Computed values

We ran r2SCAN+rVV10 on a C atom (bonded to 3 H and C; one of 4 alike) of intact adsorbed Hf(NEtMe)4 on dried a-SiO<sub>2</sub> with strained, exposed Si atoms and 1.4 free OH groups per nm² (θ = 0.69 nm⁻²) (remark: one small patch, and a learned potential made the glass; the surface is metastable, as it has a lower form; at best metastable, as a reacted form is lower) and found that its C–H bond length is 1.09 angstrom, its C–C bond length is 1.53 angstrom and its height above the topmost non-hydrogen atom of the adsorbate-free surface is 1.4 angstrom.